Simulation summary

Formula; Space group; Theory; Result
LiZn₂GaSe₄; I-42m; HSE06; calculated band gap 2.8 eV
CuFeAlO4; P21; r2SCAN+U; "elastic stiffness constant C44 95.8 GPa; elastic stiffness constant C55 50.1 GPa; elastic stiffness constant C66 100 GPa; elastic stiffness constant C15 9.0 GPa; elastic stiffness constant C25 -16.9 GPa; elastic stiffness constant C35 19.8 GPa"
CsCu2MoBr8; C2/m; r2SCAN+U+rVV10; "average atomic basin volume of cesium from Bader analysis 38.6 Å^3; average atomic basin volume of copper from Bader analysis 14.4 Å^3; average atomic basin volume of molybdenum from Bader analysis 15.1 Å^3; average atomic basin volume of bromine from Bader analysis 35.1 Å^3"
Hf2TiO6; P42/mnm; r2SCAN; "EFG tensor eigenvalue Vzz for Hf 15.5 ×10²¹ V/m²; asymmetry parameter of the electric field gradient at Hf 0.75; abs(CQ) for Hf 1260 MHz; highest Hf NQR frequency 254 MHz; EFG tensor eigenvalue Vzz for Ti -1.95 ×10²¹ V/m²; asymmetry parameter of the electric field gradient at Ti 0.45"